First-principles data

- HgCu2GeTe2S2 in No. 5: r2SCAN cutoff MFP giving half of the total lattice thermal conductivity at room temperature by the BTE with the r2SCAN meta-GGA 52.0 nm, proportion of heat-carrying phonon scattering due to four-phonon interactions in an r2SCAN BTE calculation at room temperature 22.0 %
- HgGa4Sb4Te in R3m: r²SCAN+rVV10 cutoff MFP giving half of the total lattice thermal conductivity at room temperature by the BTE with the r2SCAN meta-GGA 23.1 nm, directionally averaged lattice thermal conductivity κl at room temperature for a monoisotopic composition (Peierls–Boltzmann equation, r2SCAN) 3.10 W/(m·K), proportion of heat-carrying phonon scattering due to four-phonon interactions in an r2SCAN BTE calculation at room temperature 25.4 %
- MnMg3Te4 in No. 115: r2SCAN cutoff MFP giving half of the total lattice thermal conductivity at room temperature by the BTE with the r2SCAN meta-GGA 180.3 nm, proportion of heat-carrying phonon scattering due to four-phonon interactions in an r2SCAN BTE calculation at room temperature 19.7 %, ratio of polycrystalline to single-crystal lattice thermal conductivity for 50 nm grains at room temperature in r2SCAN 30.7 %
- SnZrO3 in No. 148: r²SCAN+rVV10 cutoff MFP giving half of the total lattice thermal conductivity at room temperature by the BTE with the r2SCAN meta-GGA 117.5 nm, directionally averaged lattice thermal conductivity κl at room temperature for a monoisotopic composition (Peierls–Boltzmann equation, r2SCAN) 11.15 W/(m·K), proportion of heat-carrying phonon scattering due to four-phonon interactions in an r2SCAN BTE calculation at room temperature 5.3 %, κL enhancement of the isotopically pure crystal over natural abundance at room temperature in r2SCAN with van der Waals interactions 1.56 %
- Ga2MnSe4 in No. 82: r²SCAN+rVV10 cutoff MFP giving half of the total lattice thermal conductivity at room temperature by the BTE with the r2SCAN meta-GGA 81.6 nm, proportion of heat-carrying phonon scattering due to four-phonon interactions in an r2SCAN BTE calculation at room temperature 8.5 %
- SnIn5Sb3Te in No. 1: r²SCAN+rVV10 cutoff MFP giving half of the total lattice thermal conductivity at room temperature by the BTE with the r2SCAN meta-GGA 160.4 nm, proportion of heat-carrying phonon scattering due to four-phonon interactions in an r2SCAN BTE calculation at room temperature 19.0 %
- VSCl in No. 12: r²SCAN+rVV10 cutoff MFP giving half of the total lattice thermal conductivity at room temperature by the BTE with the r2SCAN meta-GGA 38.2 nm, proportion of heat-carrying phonon scattering due to four-phonon interactions in an r2SCAN BTE calculation at room temperature 4.5 %, κL enhancement of the isotopically pure crystal over natural abundance at room temperature in r2SCAN with van der Waals interactions 1.42 %
- Sn2Te3 in No. 166: r²SCAN+rVV10 cutoff MFP giving half of the total lattice thermal conductivity at room temperature by the BTE with the r2SCAN meta-GGA 15.5 nm, proportion of heat-carrying phonon scattering due to four-phonon interactions in an r2SCAN BTE calculation at room temperature 7.8 %
- MnTi3Se6 in R-3: r2SCAN cutoff MFP giving half of the total lattice thermal conductivity at room temperature by the BTE with the r2SCAN meta-GGA 22.5 nm, proportion of heat-carrying phonon scattering due to four-phonon interactions in an r2SCAN BTE calculation at room temperature 8.0 %
- TaMnCu6S8 in No. 216: r2SCAN cutoff MFP giving half of the total lattice thermal conductivity at room temperature by the BTE with the r2SCAN meta-GGA 82.6 nm, proportion of heat-carrying phonon scattering due to four-phonon interactions in an r2SCAN BTE calculation at room temperature 17.3 %
- Si2Te in No. 63: r²SCAN+rVV10 cutoff MFP giving half of the total lattice thermal conductivity at room temperature by the BTE with the r2SCAN meta-GGA 36.3 nm, proportion of heat-carrying phonon scattering due to four-phonon interactions in an r2SCAN BTE calculation at room temperature 11.7 %
- magnesiochromite (Cr2MgO4): r2SCAN cutoff MFP giving half of the total lattice thermal conductivity at room temperature by the BTE with the r2SCAN meta-GGA 226.3 nm, proportion of heat-carrying phonon scattering due to four-phonon interactions in an r2SCAN BTE calculation at room temperature 4.0 %
- WLa2N3 in No. 71: r2SCAN cutoff MFP giving half of the total lattice thermal conductivity at room temperature by the BTE with the r2SCAN meta-GGA 13.6 nm, proportion of heat-carrying phonon scattering due to four-phonon interactions in an r2SCAN BTE calculation at room temperature 6.0 %
- alpha-Ta2SrO6: r2SCAN cutoff MFP giving half of the total lattice thermal conductivity at room temperature by the BTE with the r2SCAN meta-GGA 17.9 nm, proportion of heat-carrying phonon scattering due to four-phonon interactions in an r2SCAN BTE calculation at room temperature 5.5 %
- Ta3O2 in No. 39: r2SCAN cutoff MFP giving half of the total lattice thermal conductivity at room temperature by the BTE with the r2SCAN meta-GGA 86.7 nm, proportion of heat-carrying phonon scattering due to four-phonon interactions in an r2SCAN BTE calculation at room temperature 2.1 %
- spinel CrLiGeO4 in No. 74: r2SCAN cutoff MFP giving half of the total lattice thermal conductivity at room temperature by the BTE with the r2SCAN meta-GGA 134.5 nm, proportion of heat-carrying phonon scattering due to four-phonon interactions in an r2SCAN BTE calculation at room temperature 2.0 %
- SnTe2 in P-3m1: r²SCAN+rVV10 cutoff MFP giving half of the total lattice thermal conductivity at room temperature by the BTE with the r2SCAN meta-GGA 13.2 nm, proportion of heat-carrying phonon scattering due to four-phonon interactions in an r2SCAN BTE calculation at room temperature 7.3 %
- SnSb2Te3 in P-3m1: r²SCAN+rVV10 cutoff MFP giving half of the total lattice thermal conductivity at room temperature by the BTE with the r2SCAN meta-GGA 12.5 nm, proportion of heat-carrying phonon scattering due to four-phonon interactions in an r2SCAN BTE calculation at room temperature 9.3 %
- Cr2Ba3Se6 in No. 167: r2SCAN cutoff MFP giving half of the total lattice thermal conductivity at room temperature by the BTE with the r2SCAN meta-GGA 19.8 nm, proportion of heat-carrying phonon scattering due to four-phonon interactions in an r2SCAN BTE calculation at room temperature 5.0 %
- Sc2SiTe in No. 166: r2SCAN cutoff MFP giving half of the total lattice thermal conductivity at room temperature by the BTE with the r2SCAN meta-GGA 34.3 nm, proportion of heat-carrying phonon scattering due to four-phonon interactions in an r2SCAN BTE calculation at room temperature 7.1 %
- Ti4MgO9 in No. 12: r2SCAN cutoff MFP giving half of the total lattice thermal conductivity at room temperature by the BTE with the r2SCAN meta-GGA 5.8 nm, directionally averaged lattice thermal conductivity κl at room temperature for a monoisotopic composition (Peierls–Boltzmann equation, r2SCAN) 3.45 W/(m·K), proportion of heat-carrying phonon scattering due to four-phonon interactions in an r2SCAN BTE calculation at room temperature 11.1 %
- Ga2Gd4O9 in No. 14: r2SCAN cutoff MFP giving half of the total lattice thermal conductivity at room temperature by the BTE with the r2SCAN meta-GGA 54.2 nm, proportion of heat-carrying phonon scattering due to four-phonon interactions in an r2SCAN BTE calculation at room temperature 7.0 %
- La2SnO in P4/nmm: r2SCAN cutoff MFP giving half of the total lattice thermal conductivity at room temperature by the BTE with the r2SCAN meta-GGA 29.1 nm, proportion of heat-carrying phonon scattering due to four-phonon interactions in an r2SCAN BTE calculation at room temperature 13.0 %
- K2MnSe2 in Ibam: r2SCAN cutoff MFP giving half of the total lattice thermal conductivity at room temperature by the BTE with the r2SCAN meta-GGA 15.4 nm, proportion of heat-carrying phonon scattering due to four-phonon interactions in an r2SCAN BTE calculation at room temperature 12.0 %